Computed values

According to r2SCAN, copper at the aluminum position in rhombohedral perovskite LAO (net spin 1 μB at charge -1 and 0 μB at charge -2) (remark: such energies were too low in their lab check) has a vertical absorption energy for exciting an electron from the defect at charge -2 to the conduction band of 1.98 eV and a vertical optical emission energy, defect to valence band, charge -2 before capture of 2.41 eV.